Calculated properties

DFT-HSE06 predicts that Mn1 O9 Sr3 Ti2 (P-3m1, no. 164) (remark: without scattering by spins) has an a-axis lattice thermal conductivity at 300 K (BTE, HSE06) of 7.37 W/m-K, a BTE-calculated LTC along the b axis at 300 K using HSE06 of 7.37 W/m-K, a κL,c (300 K, BTE, HSE06) of 7.39 W/m-K, an average isotopically pure lattice thermal conductivity at 300 K (BTE, HSE06) of 7.39 W/m-K and a κph at 300 K along the most thermally conductive direction, from the BTE at the HSE06 level of 7.39 W/m-K.